First-principles data

MnInCr4S8 in F-43m by r²SCAN => site moments (Mn) -4.08 μB, site moments (Cr) 2.86 μB
CeBa₂KF₈ in No. 119 by r2SCAN+U => site moments (Ce) 0.95 μB
Ga₂Ir₃Ti in No. 65 by r²SCAN => site moments (Ti) 0.08 μB
Ni₇Co₂Sc₃ in No. 166 by r²SCAN => site moments (Co) 1.75 μB
PuK₅O₆ in No. 12 by r²SCAN => site moments (Pu) 1.20 μB
PtFe₃Ti₄ in No. 123 by r²SCAN => site moments (Ti) -0.67 μB, site moments (Pt) 0.14 μB
Ni₉ScGe₂ in No. 123 by r²SCAN => site moments (Sc) -0.04 μB
Eu3S4 in I-43d by r²SCAN => site moments (Eu) 6.47 μB, site moments (S) -0.19 μB